Calculated properties

[DFT (r2SCAN)] Na2VO6P (P21/c): hydrostatic pressure coefficient of the energy gap = -11.3 meV/GPa, theoretical volume deformation potential of the band gap aV = 0.30 eV, theoretical direct band gap deformation potential ∂Eg,dir/∂ln V = 0.33 eV, bulk modulus of elasticity = 26.8 GPa
[r2SCAN+U] FeNiMg14O16 (Pmmm): hydrostatic pressure coefficient of the energy gap = 5.6 meV/GPa, theoretical volume deformation potential of the band gap aV = -0.95 eV, log-log slope of magnetic moment versus volume = 0.07, bulk modulus of elasticity = 170 GPa
[r2SCAN+rVV10] AlSiSe (R-3m): hydrostatic pressure coefficient of the energy gap = -126 meV/GPa, theoretical volume deformation potential of the band gap aV = 4.26 eV, theoretical direct band gap deformation potential ∂Eg,dir/∂ln V = -0.24 eV, bulk modulus of elasticity = 33.7 GPa
[r2SCAN+U] CrSO4 (Cmcm): hydrostatic pressure coefficient of the energy gap = -42.2 meV/GPa, theoretical volume deformation potential of the band gap aV = 2.49 eV, theoretical direct band gap deformation potential ∂Eg,dir/∂ln V = 2.49 eV, log-log slope of magnetic moment versus volume = 0.08, bulk modulus of elasticity = 59.0 GPa
[r2SCAN+rVV10] AlBa2SbS5 (Pnma): hydrostatic pressure coefficient of the energy gap = -46.0 meV/GPa, theoretical volume deformation potential of the band gap aV = 1.54 eV, theoretical direct band gap deformation potential ∂Eg,dir/∂ln V = 1.15 eV, bulk modulus of elasticity = 33.5 GPa
[DFT (r2SCAN)] Nb3MgBi6O18 (P1): hydrostatic pressure coefficient of the energy gap = -50.4 meV/GPa, theoretical volume deformation potential of the band gap aV = 3.52 eV, theoretical direct band gap deformation potential ∂Eg,dir/∂ln V = 2.62 eV, bulk modulus of elasticity = 69.8 GPa
[r2SCAN+rVV10] Sr(OH)Cl·4H2O (P-1): hydrostatic pressure coefficient of the energy gap = 63.9 meV/GPa, theoretical volume deformation potential of the band gap aV = -2.19 eV, theoretical direct band gap deformation potential ∂Eg,dir/∂ln V = -2.41 eV, bulk modulus of elasticity = 34.3 GPa
[DFT (r2SCAN)] Cs2CO3 (P63/mmc): hydrostatic pressure coefficient of the energy gap = 222 meV/GPa, theoretical volume deformation potential of the band gap aV = -5.25 eV, theoretical direct band gap deformation potential ∂Eg,dir/∂ln V = -5.25 eV, bulk modulus of elasticity = 23.7 GPa
[DFT (r2SCAN)] Na4P2S6 (C2/m): hydrostatic pressure coefficient of the energy gap = 93.3 meV/GPa, theoretical volume deformation potential of the band gap aV = -2.17 eV, theoretical direct band gap deformation potential ∂Eg,dir/∂ln V = -0.39 eV, bulk modulus of elasticity = 23.3 GPa
[r2SCAN+rVV10] As2Se2S (R3m): hydrostatic pressure coefficient of the energy gap = -28.8 meV/GPa, theoretical volume deformation potential of the band gap aV = 1.00 eV, bulk modulus of elasticity = 34.8 GPa
[DFT (r2SCAN)] double perovskite OsYBa2O6: hydrostatic pressure coefficient of the energy gap = -12.9 meV/GPa, theoretical volume deformation potential of the band gap aV = 1.98 eV, theoretical direct band gap deformation potential ∂Eg,dir/∂ln V = 1.59 eV, log-log slope of magnetic moment versus volume = 0.18, bulk modulus of elasticity = 153 GPa
[DFT (r2SCAN)] CuAuAl2O4 (P-6m2): hydrostatic pressure coefficient of the energy gap = 6.3 meV/GPa, theoretical volume deformation potential of the band gap aV = -1.18 eV, theoretical direct band gap deformation potential ∂Eg,dir/∂ln V = 3.63 eV, bulk modulus of elasticity = 187 GPa
[r2SCAN+rVV10] C10H12CuN2O8S2 (P21/c): hydrostatic pressure coefficient of the energy gap = -8.9 meV/GPa, theoretical volume deformation potential of the band gap aV = 0.18 eV, theoretical direct band gap deformation potential ∂Eg,dir/∂ln V = 0.40 eV, bulk modulus of elasticity = 19.8 GPa
[DFT (r2SCAN)] Zn2MgS3 (Imm2): hydrostatic pressure coefficient of the energy gap = 63.8 meV/GPa, theoretical volume deformation potential of the band gap aV = -4.57 eV, theoretical direct band gap deformation potential ∂Eg,dir/∂ln V = -4.57 eV, bulk modulus of elasticity = 71.5 GPa
[r2SCAN+U] MgV4O8 (C2): hydrostatic pressure coefficient of the energy gap = -28.5 meV/GPa, theoretical volume deformation potential of the band gap aV = 3.74 eV, theoretical direct band gap deformation potential ∂Eg,dir/∂ln V = 3.02 eV, log-log slope of magnetic moment versus volume = 0.26, bulk modulus of elasticity = 131 GPa
[r2SCAN+rVV10] CeI4O12 (P42/n): hydrostatic pressure coefficient of the energy gap = 28.2 meV/GPa, theoretical volume deformation potential of the band gap aV = -0.94 eV, theoretical direct band gap deformation potential ∂Eg,dir/∂ln V = -0.94 eV, bulk modulus of elasticity = 33.3 GPa